DFT results

* CrPd8 (I4/mmm): PET-OMat-S (machine-learned potential) (remark: not the ground state; without LO-TO splitting) highest zone-center phonon 212 cm⁻¹